Computed values

HSE06 hybrid DFT run on Si dangling bond with two Si and one O back bonds near the Si(001)/HfO2 interface, 0.6 Å into the Si from interface 2, the lower (001) face of Si against HfO2, total charge +1, reaction: Si-H + H on an anion → bare Si + H2 (remark: one path at one site in one model; the reactants have a lower arrangement; this method missed its lab check) finished: energy of the reaction's starting structure, taking an isolated uncharged dangling bond plus free H2 plus a hole at the silicon valence-band top as zero = -1.85 eV
HSE06 hybrid DFT run on near-interface N dangling bond back-bonded to two Si for Si3N4 on Si(001), 0.0 Å into the Si from interface 2, total charge +1, reaction: among the atoms of N-H + H in a bond of the channel, a step that breaks Si-H and Si-H and forms Si-Si and N-H (remark: one path at one site in one model; the reactants have a lower arrangement; this method missed its lab check) finished: energy of the reaction's starting structure, taking an isolated uncharged dangling bond plus free H2 plus a hole at the silicon valence-band top as zero = -2.12 eV
HISS run on a Si dangling bond (backed by two Si and one O) near the interface of HfSiO4 on Si(001), 0.6 Å into the Si from interface 2, the lower (001) face of Si against HfSiO4, total charge +1, reaction: Si-H + H in a bond of the channel → bare Si + H2 (remark: one path at one site in one model; the same calculation in HSE06 missed its lab check) finished: energy of the reaction's starting structure, taking an isolated uncharged dangling bond plus free H2 plus a hole at the silicon valence-band top as zero = -1.34 eV, E(TS) w.r.t. isolated neutral DB + gas-phase H2 + hole at E_VBM(Si) = 0.66 eV, final-state energy relative to the isolated neutral dangling bond, gas-phase H2 and a hole at the Si VBM = -0.39 eV
r2SCAN meta-GGA run on a Si dangling bond (backed by three Si) near the interface of SiO2 on Si(001) (model 3), 0.8 Å into the Si from interface 2, total charge +1, reaction: Si-H + H in a bond of the channel → bare Si + H2 (remark: one path at one site in one model; the H2 is bound to the site; the reactants have a lower arrangement; the same calculation in HSE06 missed its lab check) finished: energy of the reaction's starting structure, taking an isolated uncharged dangling bond plus free H2 plus a hole at the silicon valence-band top as zero = -0.08 eV